Simulation summary

HSEsol gives a (100) slab of ScNiCu in Cmcm (3.9 Å thin film) a WF of 3.92 eV.
rVV10 predicts that CaMg6Y2 in P6/mmm (remark: doubtful: it includes the strain energy of another functional's geometry) has an enthalpy of formation of -0.06 eV per atom.
r2SCAN+D3(BJ)-ATM gives Y8RuCu2 in C2/m an electronic DOS in a window of about ±0.4 eV centered on the Fermi energy of 0.768 states/eV per atom.
DFT-r2SCAN predicts that Ga replacing Ge (Ga_Ge) in A15 Cr3Ge (with 25% gallium) has a cell parameter a of 4.548 angstrom, an average distance from the dopant site to its 12 nearest neighbors of 2.545 angstrom and a volumetric strain based on volume per atom of 0.109 %.
DFT-HSE06 predicts that Li substituting for Cu in Sr2CuSi2O7 in P-421m (1 in 4) has a computed HOMO-LUMO energy gap ΔEHL of 0.000 eV, a net spin magnetic moment per cell of 4 μB and a max. atomic spin moment ms of 0.898 μB.
PET-OMat-S (machine-learned potential) predicts that a (100) slab of Ta3Mo in P2_1/m (10.6 Å thin film) has an E_surf of 2.68 J/m2.
SG4 predicts that Pb3GeTe12 in I4/mmm has an electronic DOS in a window of about ±0.4 eV centered on the Fermi energy of 0.433 states/eV per atom.
DFT-HSE06 gives a neutral missing Pd atom (V_Pd) (site 1 of 5) in ZrTiPd14 in P4/mmm (cell size N_atoms = 32) an electronic DOS in a window of about ±0.4 eV centered on the Fermi energy of 0.638 states/eV per atom.